Calculated properties

crystal & system & functional & remark & minimum adsorbate–surface I–Nb distance [Å] & shortest Si(adsorbate)–Si(surface) bond length [Å] & minimum adsorbate–surface Si–Nb distance [Å] & minimum adsorbate–surface H–Nb distance [Å] & maximum I–Si bond distance in the adsorbate [Å] & length of the Si–H bond in the adsorbed state [Å] \\
\hline
SiHI₂ adsorbed on the Si-terminated (101̄2) face of NbSi₂ after preadsorption of 7.8 CH₃ species per nm² & slab cell with a surface area of 1.53 nm² & rev-vdW-DF2 & the surface itself rearranges; the layer rearranges into a higher form than its reference, and a lower one may exist; an adsorbate has partly split; may include a further rebuilding of the surface & 2.98 & 2.41 & 2.61 & 1.88 & 2.98 & 1.78 \\